[DFT-r2SCAN] Sr3Zn2In2 (C2/m): mean Bader effective charge QB of Sr = 1.32 e, mean Bader effective charge QB of Zn = -0.72 e, mean Bader effective charge QB of In = -1.25 e